[rev-vdW-DF2] Zr(MeCp)2 adsorbed on Si-terminated ZrSi2(021) (axes c < a < b): minimum adsorbate–surface Zr–Si distance = 2.73 Å, shortest Zr_ads–Zr_surf distance = 3.53 Å, maximum Zr-C bond length within the adsorbate = 2.57 Å, maximum C-C bond length within the adsorbate = 1.50 Å